formula & symmetry & case & theory & remark & substitution energy [eV] \\
\hline
trigonal CdZn$_2$S$_2$Te & P3m1 & Sb incorporated on the S sublattice ($\mathrm{Sb_{S}}$) (site 1 of 4), substituted fraction x = 1/12 & MACE-MPA-0+D3(BJ) (machine-learned potential) & - & 2.0 \\
trigonal Zr$_2$NbN$_3$ & P-3m1 & B incorporated on the N sublattice ($\mathrm{B_{N}}$) (next to 6 Zr), substituted fraction x = 1/12 & GGA-PBE & doubtful: it includes the strain energy of another functional's geometry & 2.6 \\